We ran MACE-MPA-0 (machine-learned potential) on ordered In0.75Ga0.25Te (space group No. 97) (remark: doubtful: the cell and its end members may not have kept one structure) and found that its enthalpy of mixing ΔH_mix from the I4/mcm end members InTe and GaTe is 30.84 meV atom⁻¹. We ran optB86b-vdW on ordered In0.5Ga0.5Te (space group No. 23) (remark: doubtful: it includes the strain energy of another functional's geometry) and found that its enthalpy of mixing ΔH_mix from the I4/mcm end members InTe and GaTe is 7.281 meV atom⁻¹. When InGa3Te4 (space group I422) is calculated with DFT-LDA (remark: doubtful: the cell and its end members may not have kept one structure), the enthalpy of mixing ΔH_mix from the I4/mcm end members InTe and GaTe is -19.24 meV atom⁻¹.